formula; case; theory; remark; result
a-Al₂O₃ with 7.2 OH nm⁻², bearing O-Ru(C₅H₅)* from O-H* + RuCp2 → O-Ru(C₅H₅)* + CpH; reaction Ru(C5H5)* + H2 → RuH* + CpH, 1.11 nm² supercell, gas pressure 10 Pa; transition-state theory on optB88-vdW//r²SCAN+rVV10; "not checked against measurements; a bond of the adsorbed molecule is much longer than in the gas; a lower path may exist; one patch of a glass that a learned potential made; the slab has a lower form; with estimated vibrations"; log10 k_fwd (k_fwd in s⁻¹, adsorbed reactant) at 250 °C 1.5
amorphous SiO₂ with 4.1×10¹⁴ OH/cm²; "reaction O-H* + HfCp(NMe2)3 → O-Hf(C5H5)(NMe2)2* + HNMe2 (HfCp(NMe2)3 = (cyclopentadienyl)tris(dimethylamido)hafnium) at a full inhibitor layer of CF3COOH (bound by CF3COOH + OH* → C2O2F3* + H2O; 3.4 per nm²), less one molecule per cell,, 1.45 nm² supercell, gas pressure 10 Pa"; transition-state theory on rev-vdW-DF2//r²SCAN+rVV10; "not checked against measurements; one patch of a glass that a learned potential made; the slab has a lower form; with estimated vibrations"; "log10 k_fwd (k_fwd in s⁻¹, adsorbed reactant) at 250 °C 12.0; base-10 logarithm of the reverse rate coefficient in s⁻¹ at 250 °C 12.9; log10 of the reaction probability at 250 °C -1.9"